When the reaction Rh(hfac)(CO)2* → Rh(CF3C(O)CC(CF3)O)(CO)2* + H* on Rh(100) (hfac: hexafluoroacetylacetonate) is calculated with harmonic transition-state theory on optB88-vdW//rev-vdW-DF2 (remark: the same calculation in rev-vdW-DF2 missed its lab check on barriers), the decadic logarithm of the forward rate coefficient in s⁻¹ at 200 °C is 1.7, the decadic logarithm of the forward rate coefficient in s⁻¹ at 300 °C is 3.7, the decadic logarithm of the forward rate coefficient in s⁻¹ at 400 °C is 5.2, the log10(k_rev/s⁻¹) at 300 °C, per site at unit coverages is 5.0 and the log10 of the fraction of gas-phase collisions with the surface that lead to reaction at 300 °C is 0.0.
We ran harmonic transition-state theory on optB88-vdW//rev-vdW-DF2 on the reaction MoCp(CO)2(NO)* + O* → MoCp(CO)(NO)* + CO2* on Mo(111) (remark: the same calculation in rev-vdW-DF2 missed its lab check on barriers; an adsorbate's ring lies on the surface, and has nearly left its metal; a much lower path may exist; the path's real top is probably higher; only an estimate, as no saddle converged) and found that its log10 of the forward reaction rate per site in s⁻¹ at unit coverages and 200 °C is -17.1, its log10 of the forward reaction rate per site in s⁻¹ at unit coverages and 300 °C is -11.9 and its log10 of the forward reaction rate per site in s⁻¹ at unit coverages and 400 °C is -8.3.
We ran harmonic transition-state theory on optB88-vdW//rev-vdW-DF2 on the reaction HCHO* → HCO* + H* on Ru(0001) precovered with 2.0 CH2CHCHCH2 per nm² (1.02 nm² cell) (remark: the same calculation in rev-vdW-DF2 missed its lab check on clean surfaces' barriers) and found that its decadic logarithm of the forward rate coefficient in s⁻¹ at 200 °C is 11.2, its decadic logarithm of the forward rate coefficient in s⁻¹ at 300 °C is 11.5 and its decadic logarithm of the forward rate coefficient in s⁻¹ at 400 °C is 11.8.
When the reaction CH3OH* → CH3* + OH* on Ir(111) precovered with 2.5 Me-amd per nm² (1.61 nm² cell, Me-amd: N,N'-dimethylacetamidinate) is calculated with harmonic transition-state theory on r2SCAN+rVV10//rev-vdW-DF2 (remark: the same calculation in rev-vdW-DF2 missed its lab check on clean surfaces' barriers; a lower path, on which other bonds change too, may exist), the decadic logarithm of the forward rate coefficient in s⁻¹ at 200 °C is -9.5, the decadic logarithm of the forward rate coefficient in s⁻¹ at 300 °C is -5.7, the decadic logarithm of the forward rate coefficient in s⁻¹ at 400 °C is -3.0, the log10(k_rev/s⁻¹) at 300 °C, per site at unit coverages is -7.7 and the base-10 logarithm of the reaction probability per incident gas molecule at 300 °C, if not blocked by the layer is -15.0.